{"formula": "NdPdAs", "sg": "P63/mmc", "case": "(10-12) facet", "xc": "DFT-r2SCAN", "r²SCAN ΔE_ads(C) [eV]": 3.263, "energy of adsorption of CH3 (r²SCAN meta-GGA) [eV]": -0.03, "ΔE(C*) − ΔE(CH3*) computed with r2SCAN [eV]": 3.30}
{"formula": "CaRh2Sn", "sg": "Fm-3m", "case": "(110) surface", "xc": "DFT-r2SCAN", "r²SCAN ΔE_ads(C) [eV]": 1.638, "energy of adsorption of CH3 (r²SCAN meta-GGA) [eV]": 0.53, "ΔE(C*) − ΔE(CH3*) computed with r2SCAN [eV]": 1.10}
{"formula": "HfCoNi", "sg": "Imma", "case": "(121) facet", "xc": "DFT-r2SCAN", "r²SCAN ΔE_ads(C) [eV]": 0.663, "energy of adsorption of CH3 (r²SCAN meta-GGA) [eV]": -0.29, "ΔE(C*) − ΔE(CH3*) computed with r2SCAN [eV]": 0.95}
{"formula": "TiNbFe4", "sg": "P-3m1", "case": "(11-20) facet, slab: large", "xc": "DFT-r2SCAN", "r²SCAN ΔE_ads(C) [eV]": 0.71, "r²SCAN ΔE_ads(O) [eV]": -2.71, "carbon adsorption energy minus oxygen adsorption energy with the r2SCAN meta-GGA functional [eV]": 3.419}
{"formula": "Fe5Ni7", "sg": "P4/mmm", "case": "(113) surface, slab: large", "xc": "DFT-r2SCAN", "r²SCAN ΔE_ads(C) [eV]": 2.36, "r²SCAN ΔE_ads(O) [eV]": -0.79, "carbon adsorption energy minus oxygen adsorption energy with the r2SCAN meta-GGA functional [eV]": 3.15}
{"formula": "TiNiSi-type MnCoSi", "case": "(101) facet", "xc": "DFT-r2SCAN", "r²SCAN ΔE_ads(C) [eV]": 2.164, "energy of adsorption of CH3 (r²SCAN meta-GGA) [eV]": 0.03, "ΔE(C*) − ΔE(CH3*) computed with r2SCAN [eV]": 2.14}
{"formula": "L12 CoNi3", "sg": "Pm-3m", "case": "(111) surface", "xc": "DFT-r2SCAN", "r²SCAN ΔE_ads(C) [eV]": 2.461, "energy of adsorption of CH3 (r²SCAN meta-GGA) [eV]": 0.38, "ΔE(C*) − ΔE(CH3*) computed with r2SCAN [eV]": 2.08}
{"formula": "Pt3Cu4", "sg": "R-3", "case": "(3-2-12) facet", "xc": "DFT-r2SCAN", "r²SCAN ΔE_ads(C) [eV]": 1.826, "energy of adsorption of CH3 (r²SCAN meta-GGA) [eV]": 0.42, "ΔE(C*) − ΔE(CH3*) computed with r2SCAN [eV]": 1.41}